Task: estimate the scalar-relativistic MP2 result for the isolated neutral Pd–Cs diatomic system (lowest state found, head-on (180° c.m. scattering), c.m. energies) (remark: not checked against measurements).
Answer: r_min at 1 eV 1.973 Å, r_min at 3 eV 1.874 Å, r_min at 10 eV 1.695 Å, r_min at 30 eV 1.482 Å, r_min at 100 eV 1.223 Å and r_min at 300 eV 0.987 Å

Task: estimate the scalar-relativistic LDA result for the isolated neutral Mg–Xe diatomic system (lowest state found, head-on (180° c.m. scattering), c.m. energies) (remark: not checked against measurements).
Answer: r_min at 1 eV 2.527 Å, r_min at 3 eV 2.149 Å, r_min at 10 eV 1.758 Å, r_min at 30 eV 1.413 Å, r_min at 100 eV 1.046 Å and r_min at 300 eV 0.785 Å

Q: What does scalar-relativistic PBE0 give for the isolated neutral P–Sn diatomic system (lowest state found, head-on (180° c.m. scattering), c.m. energies) (remark: not checked against measurements)?
A: The r_min at 1 eV is 1.791 Å, the r_min at 3 eV is 1.713 Å, the r_min at 10 eV is 1.551 Å, the r_min at 30 eV is 1.326 Å, the r_min at 100 eV is 1.037 Å and the r_min at 300 eV is 0.800 Å.

Q: What does scalar-relativistic PBE0 give for the isolated neutral P–Mo diatomic system (lowest state found, head-on (180° c.m. scattering), c.m. energies) (remark: not checked against measurements)?
A: The r_min at 1 eV is 1.683 Å, the r_min at 3 eV is 1.619 Å, the r_min at 10 eV is 1.474 Å, the r_min at 30 eV is 1.276 Å, the r_min at 100 eV is 1.016 Å and the r_min at 300 eV is 0.773 Å.